{"formula": "V_Si near the Si4O5N2/Si(001) interface", "case": "8.9 Å into the Si from interface 2, at a site bonded to 4 Si", "xc": "HSE06", "remark": "one site in one model; this method missed its lab check", "isotropic Si-29 hyperfine coupling of the atom with the most spin (charge state +1) [MHz]": -220.2}
{"formula": "wurtzite AlN with 16.7% Sc on the cation sublattice", "case": "(0001) film, εxx = εyy = +2%, single SQS cell (Al40Sc8N48)", "xc": "r2SCAN+rVV10", "remark": "not checked against measurements", "static permittivity perpendicular to c (at fixed strain)": 8.93, "static permittivity along c (at fixed strain)": 11.93}
{"formula": "breaking of the Si-Ge bond in a cluster model of SiGe, SiH2(GeH3)-GeH3, on reaction with NH3 in the aqueous phase", "case": "extra explicit H2O: 3, etchant: 1 mol/L, pathway: direct, no adduct", "xc": "r2SCAN-D4/SMD//B3LYP-D4", "remark": "this method missed its lab check; no saddle was found, so a constrained structure stands in for it", "Gibbs energy of the first transition state relative to the separated reactants (Si-N forms and Si-Ge breaks, 25 °C) [kJ/mol]": 122.7}
{"formula": "non-crystalline InGaZnO4 formed by cooling at 270 kelvin per picosecond", "case": "O atom (neighbours Ga at 1.82 Å (which has 3 O), Ga at 1.83 Å (4 O), Zn at 2.02 Å (5 O); 2.79 Å from the defect) at an O vacancy (charge +1; the missing O was bonded to 1 Ga and 2 Zn; nearest metals Ga at 1.6 Å, Zn at 2.0 Å, Zn at 2.4 Å, Ga at 2.7 Å and Ga at 2.7 Å)", "xc": "LAK on r2SCAN geometries", "remark": "not checked against measurements; a learned potential made the glass; this form is never the stable one in HSE06", "isotropic ¹⁷O hyperfine coupling [MHz]": -66.0, "principal ¹⁷O hyperfine value (smallest in size) [MHz]": -57.3, "principal ¹⁷O hyperfine value (middle in size) [MHz]": -57.8, "principal ¹⁷O hyperfine value (largest in size) [MHz]": -82.9}